Task: estimate the HSE06 result for the (10-10) surface of MgNi [P63/mmc] (4.3 Å film).
Answer: work function Φ 3.60 eV

Task: estimate the HSE06 result for Sc3Ni2Ga(110) [P4/mmm] (11.2 Å thick film) (remark: doubtful: it includes the strain energy of another functional's geometry).
Answer: surface formation energy 1.35 J m⁻²

Q: What does WC give for ScBiSe3 [P21/m]?
A: The calculated band gap is 0.92 eV.

Q: What does rev-vdW-DF2 give for KLi2As(11-20) [R-3m] (11.0 Å thick film)?
A: The electron affinity is 3.47 eV.

Q: What does r2SCAN+rVV10 give for NiNb2S6 [C2/m]?
A: The calculated band gap is 0.00 eV.

Task: estimate the PBEsol result for Rh2Sn3 [P63/mmc].
Answer: mean atomic volume 20.1 Å^3/atom

Q: What does HSE06 give for VMo4Ge3(101) [I4/mcm] (6.5 Å thick film) (remark: doubtful: it includes the strain energy of another functional's geometry)?
A: The surface formation energy is 2.07 J m⁻².

Q: What does r2SCAN give for neutral antisite cobalt on the iridium sublattice in IrCo6Pt [Pmmm] (32-atom supercell, referenced to the pure elements) (remark: doubtful: it includes the strain energy of another functional's geometry)?
A: The E_form is -0.52 eV.